Calculated properties

Calculations on NdGaSb2(110) (#122) with DFT-r2SCAN yield a γ_surf of 0.7 J/m^2.

Calculations on the (100) facet of YAG (yttrium aluminum garnet) (#230) with DFT-r2SCAN yield a γ_surf of 1.8 J/m^2.

With DFT-PBEsol, we obtain for SrNi2Cd (#51) a bulk modulus of 61 GPa.

Calculations on Ba2HfTiO6 (Fm-3m) with DFT-r2SCAN yield a mass density of 7.29 g cm⁻³, a formation energy ΔEcp relative to the most competing phases of 5 meV/atom and a cohesive energy of the solid of 6.74 eV/atom.

Calculations on Rb4SCl2 (I41/amd) with r2SCAN+rVV10 yield a volume of 37 Å³/atom.

With DFT-HSE06, we obtain for Hf4PdC3 (#166) a calculated VBM–CBM gap of 0.0 eV.

With DFT-r2SCAN, we obtain for Ti2GaSb3 (#115) a total magnetic moment per atom of 0.0 μB per atom.

With DFT-PBEsol, we obtain for trivanadium tetrasulfide (#176) a calculated VBM–CBM gap of 0.0 eV.